{"compound": "AlI_ads on molybdenum (321)", "method": "detailed balance with unit sticking on rev-vdW-DF2", "remark": "this method missed its lab check on binding energies", "log10(k_des/s⁻¹) at 200 °C": -26.5, "log10(k_des/s⁻¹) at 300 °C": -19.0, "log10(k_des/s⁻¹) at 400 °C": -13.8}